Calculated properties

crystal & space group & case & functional & remark & result \\
\hline
monoclinic hafnia & - & N$_{O}$-N$_{O}$ & DFT (r2SCAN) & N_O–N_O(+6) may not be converged & pair binding energy (> 0 is attractive) for N$_{O}$[+2] + N$_{O}$[+4] -> (N$_{O}$–N$_{O}$)[+6] 1.52 eV \\
monoclinic lanthanum borate & - & H$_{i}$ & DD-RSH-CAM & - & (+1/-1) thermodynamic transition level above the valence band edge 4.74 eV; (+1/-1) thermodynamic transition level below the conduction band edge 3.38 eV \\
chalcopyrite MgSnSb$_2$ & - & Va$_{Sb}$ & hybrid DFT (HSE06) & - & (+1/0) thermodynamic transition level above the valence band edge 0.19 eV; (+1/0) thermodynamic transition level below the conduction band edge 0.84 eV; (0/-1) thermodynamic transition level above the valence band edge 0.49 eV; (0/-1) thermodynamic transition level below the conduction band edge 0.53 eV \\
BaZnPF & P4/nmm & neutral Zn vacancy, Zn-rich & DFT (r2SCAN) & - & unrelaxed defect formation energy 2.56 eV; change in net magnetisation 0.0 μB \\
Cd$_4$Te$_3$S (010) & Pmm2, orthorhombic & terminated by CdTe over CdTe and CdTe, from the bulk band edges & r2SCAN+rVV10 & - & E$_{vac}$ − E$_{VBM}$ 5.47 eV \\
HgGa$_4$P$_4$Se & R3m, rhombohedral & Va$_{P}$, at (0, 0, 0.05), Wyckoff 3a & DD-RSH-CAM & further charges may be stable & (+1/0) thermodynamic transition level above the valence band edge 0.78 eV; (+1/0) thermodynamic transition level below the conduction band edge 0.97 eV; (0/-1) thermodynamic transition level above the valence band edge 1.07 eV; (0/-1) thermodynamic transition level below the conduction band edge 0.68 eV; (-1/-3) thermodynamic transition level above the valence band edge 1.72 eV; (-1/-3) thermodynamic transition level below the conduction band edge 0.03 eV \\
La$_3$Ga (100) & Pm-3m, cubic & terminated by half a plane of La over LaGa & DFT (r2SCAN) & - & work function 2.67 eV \\
SrGaTaO$_5$ & C2/c, monoclinic & La$_{Sr}$ & r2SCAN with HSE06 band edges & further charges may be stable & (+1/0) thermodynamic transition level above the valence band edge 4.80 eV; (+1/0) thermodynamic transition level below the conduction band edge 0.42 eV \\
Tl$_4$Si$_5$O$_{12}$ (11-1) & C2/c, monoclinic & terminated by Tl (out of TlSi) over O, O, 2 O, Si (out of TlSi) and Tl & DFT (r2SCAN) & - & unoccupied surface-state position below the conduction band edge 0.20 eV; average surface stress (f$_{xx}$ + f$_{yy}$)/2 (positive in tension) 0.0 N/m \\
CuNi$_2$(PO$_4$)$_2$ (010) & P2$_1$/c, monoclinic & terminated by O (out of PO$_2$) over PO (out of PO$_2$), Ni, O, O, Cu, O, O, Ni and PO$_2$ & r2SCAN+U & - & shift of the outer O atoms toward the vacuum, relative to the slab midplane 0.02 Å \\
bismuth diselenide & C2/m, monoclinic & F$_{Se}$, Wyck. 4i, x/a = 0.31, y/b = 0, z/c = 0.38 & r2SCAN+rVV10 with HSE06 band edges & - & (+1/0) thermodynamic transition level above the valence band edge 0.79 eV; (+1/0) thermodynamic transition level below the conduction band edge 0.00 eV \\
CuGa$_2$AsTe$_2$ & I-4m2, tetragonal & Mg$_{Ga}$ & r2SCAN+rVV10 with HSE06 band edges & - & (0/-1) thermodynamic transition level above the valence band edge 0.03 eV; (0/-1) thermodynamic transition level below the conduction band edge 0.91 eV \\
BaIr$_2$Si$_9$ (010) & C2/c, monoclinic & terminated by half a plane of Si over Ba & DFT (r2SCAN) & - & work function 4.64 eV \\
MgCN2 & R-3m & Zn on Mg's site & DD-RSH-CAM & - & (0/-2) thermodynamic transition level above the valence band edge 5.88 eV; (0/-2) thermodynamic transition level below the conduction band edge 0.85 eV \\
FeIBr5 & C2/c & - & r2SCAN+U+rVV10 & - & energy cost of exfoliation per unit area (ΔE$_{exf}$) 11.3 meV/Å²; E$_{exf}$ 76 meV atom⁻¹; density of states D(E$_F$) of the free-standing layer 0.20 per eV per atom; work function W of the 2D sheet 5.93 eV; net magnetic moment of the monolayer 4.83 μB per formula unit \\
gadolinium monosilicide (001) & Pnma, orthorhombic & terminated by GdSi over GdSi & DFT (r2SCAN) & - & work function 3.18 eV \\
C$_{16}$H$_{12}$N$_2$O$_5$Pb (021) & C2/c, monoclinic & terminated by H (out of PbOH$_2$) over H (out of CH), CH (out of C$_2$H$_4$), C (out of C$_2$O), half a plane of C, CH, H, CO (out of C$_2$O), CH$_3$ (out of C$_2$H$_4$), C, CH, C (out of CH), C$_2$N, PbOH (out of PbOH$_2$) and N, from the bulk band edges & r2SCAN+rVV10 & - & E$_{vac}$ − E$_{VBM}$ 4.84 eV \\
DyMn$_2$O$_5$ (100) & Pbam, orthorhombic & terminated by O over O and Dy, from the bulk band edges & r2SCAN+U & 4f levels left out & E$_{vac}$ − E$_{VBM}$ 5.79 eV \\
Ge(TeO$_3$)$_2$ & P2$_1$/c, monoclinic & H$_{i}$, under the most favorable growth conditions for the defect & r2SCAN with HSE06 band edges & - & E$_f$(q = +1, E$_F$ = E$_{VBM}$) -1.88 eV; E$_f$(q = 0, E$_F$ = E$_{VBM}$) 1.73 eV; E$_f$(q = -1, E$_F$ = E$_{VBM}$) 5.65 eV \\
Rb$_4$CuSi$_2$O$_7$ (01-1) & P-1, triclinic & terminated by O over Rb, from the bulk band edges & DFT (r2SCAN) & - & E$_{vac}$ − E$_{CBM}$ 2.17 eV \\
Hg$_2$(AsO$_4$)F & C2/c, monoclinic & Gd$_{Hg}$, 8f site at (0.05, 0.25, 0.49) & r2SCAN with HSE06 band edges & 4f levels left out & (+1/0) thermodynamic transition level above the valence band edge 2.18 eV; (+1/0) thermodynamic transition level below the conduction band edge 0.03 eV \\
InGa7As8 & F-43m & Sn on In's site & hybrid DFT (HSE06) & further charges may be stable & (+1/0) thermodynamic transition level above the valence band edge 1.05 eV; (+1/0) thermodynamic transition level below the conduction band edge 0.00 eV \\
Sr$_2$InTaO$_6$ & C2/m, monoclinic & Va$_{Ta}$, under the most favorable growth conditions for the defect & r2SCAN with HSE06 band edges & further charges may be stable & formation energy for E$_F$ in the middle of the band gap 3.47 eV \\
PtSbS (110) & P2$_1$3, cubic & terminated by S over Pt$_2$SbS & DFT (r2SCAN) & - & average surface stress (f$_{xx}$ + f$_{yy}$)/2 (positive in tension) 1.0 N/m \\